a free-standing (100) film of 6 cation layers cut from tetragonal (P42/nmc) HfO2, indexed on a 3.6 × 3.6 × 5.2 Å cell, bare | PBEsol on r2SCAN+rVV10 geometries (remark: not checked against measurements; the film left that phase as it relaxed, and what it became depends on the search) | surface excess energy per unit area relative to the parent crystal, averaged over both sides: 1.203 J/m2 | energy above the bulk monoclinic (P21/c) polymorph: 594.8 meV per cation | absolute difference in E_vac between the top and bottom surfaces: 0.00 eV
unsupported 8-cation-layer Hf0.5Zr0.5O2 (001) slab cleaved from the tetragonal P42/nmc phase, indexed on a 3.6 × 3.6 × 5.2 Å cell, Hf and Zr in alternate planes, in-plane lattice relaxed, with areas as cut, bare | r2SCAN on r2SCAN+rVV10 geometries (remark: not checked against measurements; the film left that phase as it relaxed, and what it became depends on the search) | surface excess energy per unit area relative to the parent crystal, averaged over both sides: 0.950 J/m2 | energy above the bulk monoclinic (P21/c) polymorph: 303.7 meV per cation | absolute difference in E_vac between the top and bottom surfaces: 0.01 eV
polar o-phase (Pca21) ZrO2 (111) film with 2 layers of metal ions and vacuum on both sides, c as the polar axis, unpassivated | LDA on r2SCAN+rVV10 geometries (remark: not checked against measurements; includes the effect of the field from its faces' net charge) | surface excess energy per unit area relative to the parent crystal, averaged over both sides: 1.409 J/m2 | energy above the bulk monoclinic (P21/c) polymorph: 1045.9 meV per cation